Computed values

VLi₂F₆ (#148) / r2SCAN+rVV10 / shear modulus: 17 GPa / Young's modulus: 44 GPa
ZnGa2SnAs4 (I-42m) / r²SCAN / shear modulus: 41 GPa / Young's modulus: 102 GPa
Hf₆Sc₁₆CsTe₃₆ (#146) / r2SCAN+rVV10 / shear modulus: 25 GPa / Young's modulus: 62 GPa
Zn₂SiS₄ (#20) / r²SCAN / shear modulus: 21 GPa / Young's modulus: 53 GPa
ZnSr₂O₃ (#71) / GGA-PBEsol / shear modulus: 51 GPa / Young's modulus: 130 GPa
Cu₄Bi₄O₄S₅ (#10) / r2SCAN+rVV10 / shear modulus: 30 GPa / Young's modulus: 81 GPa
CuYBaTe₃ (#63) / r2SCAN+rVV10 / shear modulus: 21 GPa / Young's modulus: 55 GPa
Sn₂GeO₆ (#136) / r²SCAN / shear modulus: 111 GPa / Young's modulus: 285 GPa
Hf₇B₁₀N₂ (#187) / r²SCAN / shear modulus: 227 GPa / Young's modulus: 528 GPa
ZrPb₂O₆ (#60) / r²SCAN / shear modulus: 57 GPa / Young's modulus: 150 GPa
Cd₆Si₂As₅Cl₅ (#5) / r2SCAN+rVV10 / shear modulus: 19 GPa / Young's modulus: 49 GPa
MgRaF₄ (#63) / r2SCAN+rVV10 / shear modulus: 37 GPa / Young's modulus: 93 GPa
Pt₉As₈ (#225) / r2SCAN+rVV10 / shear modulus: 38 GPa / Young's modulus: 104 GPa
C40 CrSi₂ / r²SCAN / shear modulus: 176 GPa / Young's modulus: 416 GPa; vs observed: shear modulus = 147 GPa, Young's modulus = 347 GPa
Ti₇N₈ (#215) / GGA-PBEsol / shear modulus: 173 GPa / Young's modulus: 424 GPa
Ge₁₁Si₅O₃₂ (#65) / r²SCAN / shear modulus: 166 GPa / Young's modulus: 412 GPa